GGA-PBEsol run on Be2SnSiP4 in I-4 finished: elastic constant C13 = 58.29 GPa, elastic constant C33 = 144.1 GPa, elastic constant C44 = 71.35 GPa, Poisson's ratio (Hill average) = 0.225, longitudinal speed of sound in a polycrystal = 7.036 km/s, transverse speed of sound in a polycrystal = 4.189 km/s
GGA-PBEsol run on tetragonal Y2MgAl in P4/mmm finished: elastic constant C13 = 46.33 GPa, elastic constant C33 = 70.17 GPa, elastic constant C44 = 58.85 GPa, Drude plasma energy (mean over directions) = 2.908 eV, Drude plasma energy (in the basal plane) = 2.864 eV, Drude plasma energy (along c) = 2.995 eV
HISS run on tetragonal VCuAl2 in P4/mmm finished: elastic constant C13 = 92.26 GPa, elastic constant C33 = 252.6 GPa, elastic constant C44 = 90.46 GPa, Poisson's ratio (Hill average) = 0.234, longitudinal speed of sound in a polycrystal = 7.203 km/s, transverse speed of sound in a polycrystal = 4.247 km/s
GGA-PBEsol run on tetragonal Ca3STe2 in I4/mmm finished: elastic constant C13 = 16.26 GPa, elastic constant C33 = 103.5 GPa, elastic constant C44 = 22.08 GPa, Poisson's ratio (Hill average) = 0.232, longitudinal speed of sound in a polycrystal = 4.566 km/s, transverse speed of sound in a polycrystal = 2.698 km/s
GGA-PBEsol run on hexagonal Sr2Zn2Sb2O in P6_3/mmc finished: elastic constant C13 = 28.95 GPa, elastic constant C33 = 79.75 GPa, elastic constant C44 = 37.67 GPa, Poisson's ratio (Hill average) = 0.248, longitudinal speed of sound in a polycrystal = 4.169 km/s, transverse speed of sound in a polycrystal = 2.411 km/s
GGA-PBEsol run on trigonal SrZrP2O8 in P-3m1 finished: elastic constant C13 = 31.42 GPa, elastic constant C33 = 94.05 GPa, elastic constant C44 = 48.12 GPa, Poisson's ratio (Hill average) = 0.259, longitudinal speed of sound in a polycrystal = 6.026 km/s, transverse speed of sound in a polycrystal = 3.439 km/s
GGA-PBEsol run on tetragonal ScZnAsO in P4/nmm finished: elastic constant C13 = 44.64 GPa, elastic constant C33 = 140.6 GPa, elastic constant C44 = 12.27 GPa, Poisson's ratio (Hill average) = 0.339
r²SCAN run on trigonal NaHgBiF6 in P3 finished: elastic constant C13 = 68.02 GPa, elastic constant C33 = 130.6 GPa, elastic constant C44 = 32.27 GPa, Poisson's ratio (Hill average) = 0.338, longitudinal speed of sound in a polycrystal = 4.068 km/s, transverse speed of sound in a polycrystal = 2.011 km/s